{"formula": "atomic Cl adsorbed on Si-terminated tetragonal MoSi2(112) precovered with 3.2 CH per nm²", "case": "1.24 nm² of surface per periodic cell", "xc": "rev-vdW-DF2", "nearest surface Si distance from adsorbate Cl [angstrom]": 2.12}
{"formula": "AlMe2Cl adsorbed on bare CoSi2(111), ending in a Si-Co-Si trilayer", "case": "0.91 intact molecules per nm²", "xc": "vdW-DF2", "remark": "at best metastable, as a reacted form is lower in r2SCAN+rVV10", "minimum Cl-Si distance between adsorbate Cl and surface Si [angstrom]": 2.34}
{"formula": "atomic Cl adsorbed on Si-terminated MnP-type RhSi(011) (axes b < a < c) precovered with 3.8 (Cp) per nm²", "case": "1.58 nm² of surface per periodic cell", "xc": "rev-vdW-DF2", "remark": "the layer rearranges into a higher form than its reference, and a lower one may exist; the search may have missed a lower arrangement of the layer", "nearest surface Si distance from adsorbate Cl [angstrom]": 2.16}
{"formula": "Cl₂ adsorbed on the clean NiSi(010) surface, indexed in the Pnma setting with b shortest", "case": "coverage 0.89 per nm², reacted: split into 2 × Cl (on Si), 1 Cl-Cl bond opened", "xc": "r²SCAN+rVV10", "remark": "the thin slab distorts; the surface is metastable, as it has a lower form", "minimum Cl-Si distance between adsorbate Cl and surface Si [angstrom]": 2.09}